Calculated properties

## HfZrO4 (Pc, No. 7), defect pair of a Sc-for-Hf substitution and an O vacancy, polar orthorhombic phase, Hf and Zr in alternate (001) planes, charge 0, spin 1/2, on the O site with 2 Hf and 1 Zr at a mean 2.11 Å, about C1 symmetry, nucleus: Zr with 7 O at 2.04 to 2.28 Å, 3.54 Å from the atom with the most spin
DD-PBE0 on HSE06 geometries results
quadrupole coupling eQVzz/h of ⁹¹Zr: 23.0 MHz
net spin on the atom (in its Voronoi cell): 0.006 electrons

## monoclinic ZrO2 (P21/c, No. 14), defect pair of a Nb-for-Zr substitution and F in an interstitial position, charge -1, spin 1/2, about C1 symmetry, nucleus: Zr with 7 O at 2.05 to 2.30 Å, 3.38 Å from the atom with the most spin
hybrid DFT (HSE06) results
remark: not checked against measurements
quadrupole coupling eQVzz/h of ⁹¹Zr: -34.2 MHz
field-gradient asymmetry η: 0.79